First-principles data

With r2SCAN+rVV10, we obtain for Mg4NiO5 [C2/m] (remark: doubtful) a conduction-band effective mass of 3.10 m_e.
Calculations on AuK₄Br₂Cl [No. 10] with rVV10 yield a calculated energy band gap of 3.1 eV.
Calculations on a (112̄0)-oriented surface of In₄NP₃ [No. 156] (4.0 Å film) with HSE06 yield an ionization energy of 6.0 eV.
With r2SCAN, we obtain for the (11-20) surface of RbTlZn2Sb2 [P-3m1] (9.0 Å film) a calculated energy band gap of 1.0 eV.